DFT results

| Compound | Functional | Remark | DOS near E_F (about ±0.2 eV) [states/eV per atom] |
|---|---|---|---|
| D019 lanthanum trialuminide | HISS | doubtful | 0.267 |